Computed values

| crystal | space group | theory | density [g/cm³] | mean distance to the nearest neighbour [Å] |
|---|---|---|---|---|
| La4GeAsSe2 | #65 | r2SCAN meta-GGA | 6.081 | 3.071 |